Calculated properties

WC run on CaAg2Ge2 (space group I4/mmm) (remark: without LO-TO splitting) finished: top optical phonon = 273 cm-1